According to r2SCAN+rVV10, perovskite rubidium calcium hydride has a magnetic moment of 0.00 μB per atom.
At the DFT-r2SCAN level, Ti10Cd2PbB16 [P3m1] shows a magnetic moment of 0.00 μB per atom.
At the r2SCAN+U+rVV10 level, CuSi2O5 [Pnma] (remark: the magnetic order is undecided) shows a magnetic moment of 0.12 μB per atom.
At the r2SCAN+D4 level, V3Te3I [P3m1] (remark: the magnetic order is undecided) shows a magnetic moment of 0.00 μB per atom.
At the DFT-r2SCAN level, LiB4 [I-42m] shows a magnetic moment of 0.00 μB per atom.
According to DFT-r2SCAN, Rh2Pt4Pd9Cs2Te30 [P-31m] has a magnetic moment of 0.00 μB per atom.
At the r2SCAN+rVV10 level, AuPt7Sb16 [R-3] shows a magnetic moment of 0.00 μB per atom.
According to DFT-PBEsol, In2CuTlS4 [I-42m] has a magnetic moment of 0.00 μB per atom.
According to DFT-r2SCAN, Li2ZnSnSe2S2 [Pc] has a magnetic moment of 0.00 μB per atom.
At the HSE06+D3 level, SiI3 (disilicon hexaiodide) [Pnma] shows a magnetic moment of 0.00 μB per atom.
At the r2SCAN+rVV10 level, CdLi2Se2 [P42/nmc] shows a magnetic moment of 0.00 μB per atom.
According to r2SCAN+D4, W8Sb3As3Se16 [P3] has a magnetic moment of 0.00 μB per atom.
According to DFT-r2SCAN, Nb4AcC4 [I4/m] has a magnetic moment of 0.00 μB per atom.
According to DFT-HSE06, Sr16AcBi7Sc7TaO48 [P-1] has a magnetic moment of 0.00 μB per atom.
According to r2SCAN+rVV10, Ni2Cs4Te5S [Pm] has a magnetic moment of 0.00 μB per atom.
At the DFT-r2SCAN level, CdAl2S4 [Pnma] shows a magnetic moment of 0.00 μB per atom.
At the DFT-r2SCAN level, Au3Tb3GeSb3 [R3c] (remark: 4f moments left out) shows a magnetic moment of 0.00 μB per atom.
At the DFT-r2SCAN level, In2Au11Ag7 [Pmm2] shows a magnetic moment of 0.00 μB per atom.
At the r2SCAN+rVV10 level, Nb16RbSi4Te16 [P4/m] shows a magnetic moment of 0.00 μB per atom.
At the r2SCAN+rVV10 level, NbCuAg2Te4 [P-42m] shows a magnetic moment of 0.00 μB per atom.
At the DFT-r2SCAN level, SnCr8Pb7O32 [P1] shows a magnetic moment of 0.00 μB per atom.
At the DFT-r2SCAN level, InRbO2 [Pna21] shows a magnetic moment of 0.00 μB per atom.
According to DFT-r2SCAN, Tl4Ho3 [R-3] (remark: 4f moments left out) has a magnetic moment of 0.00 μB per atom.
According to DFT-r2SCAN, SiN (silicon mononitride) [P63/mmc] has a magnetic moment of 0.00 μB per atom.